Computed values

Compound; Symmetry; Case; Theory; Conduction band minimum below the vacuum level [eV]; experimental value
rhombohedral ordered Ga0.8Al0.2P(11-20) surface; R3m, No. 160; 5.8 Å film; GGA-PBEsol; 5.13; -
low quartz (silica); -; (0001) slab, 9.1 Å film; r²SCAN; 4.29; SiO2 (phase not stated): electron affinity = 0.9 eV